transition-state theory on optB88-vdW//r2SCAN+rVV10 predicts that the reaction [C2H5O]* + MoCl5 → Cl* + [C2H5O]MoCl4 at a full inhibitor layer of ethanol (bound by EtOH + OH* → C2H5O* + H2O; 3.4 per nm²) on OH-terminated amorphous SiO2 (4.1 OH nm⁻²) (1.45 nm² slab cell, gas phase at 10 Pa) (remark: not checked against measurements; one patch of a glass that a learned potential made; the slab has a lower form; with estimated vibrations) has an Arrhenius E_a of the reaction from the adsorbed state at 400 °C of 1.05 eV, a log10 k_fwd (k_fwd in s⁻¹, adsorbed reactant) at 400 °C of 3.3, a log10 of the backward rate constant (s⁻¹) at 400 °C of 4.2, a log10 k in s⁻¹ for the product desorption step at 400 °C of 13.0 and a log10 of the probability of reaction per gas-surface collision at 400 °C of -8.0.